At the DFT (LDA) level, the (100) surface of Mg2Hg (space group Pnma) (9.2 Å film) shows a surface energy of 1.05 J/m2. At the AM05 level, the (110) surface plane of L10 FePt (space group P4/mmm) (9.5 Å thick) (remark: doubtful: it includes the strain energy of another functional's geometry) shows a surface energy of 2.69 J/m2. According to MACE-MPA-0 (machine-learned potential), the (11-20) surface plane of Zn3MgO4 (space group P3m1) (6.5 Å thick) has a surface energy of 1.03 J/m2. At the SevenNet-0+D3(BJ) (machine-learned potential) level, the (010) surface plane of monoclinic HfO2 (7.8 Å thick) shows a surface energy of 2.77 J/m2. At the DFT (PBEsol) level, the (11-20) surface plane of Ni2AsBi (space group P-6m2) (7.6 Å thick) shows a surface energy of 0.93 J/m2. According to revTPSS, the (010) surface plane of orthorhombic PbCsBr3 (space group Pnma) (4.5 Å thick) (remark: doubtful: it includes the strain energy of another functional's geometry) has a surface energy of 0.10 J/m2. According to DFT (PBE), the (11-20) surface plane of Ta2AsP (space group P-6m2) (10.1 Å thick) has a surface energy of 2.24 J/m2. According to MACE-MPA-0 (machine-learned potential), the (010) surface plane of Pt2Nb (space group Immm) (6.0 Å thick) has a surface energy of 2.58 J/m2.